Computed values

1. isolated TiO2(001) slab of 6 cation layers cleaved from bulk anatase (I41/amd), 2×2 cell, with 1 × (O replaced by 2 Cl) on each face per 57 Å² cell: PBEsol on r2SCAN+rVV10 geometries (remark: not checked against measurements; these methods wrongly put other TiO2 phases below rutile) energy relative to the bulk rutile (P42/mnm) phase and free HCl and H2O at 0 K 127.4 meV per cation, bulk energy difference ΔE (parent crystal minus P42/mnm rutile) -63.4 meV per cation